r2SCAN, with independent particles gives Ni2ZnAl (Fm-3m) (gap: HSE06, wavelength: 292, period: 80, width: 24, height: 120) an optical constant n of the film at a wavelength of 292 nm of 2.92 and a film extinction coefficient at 292 nm of 2.56.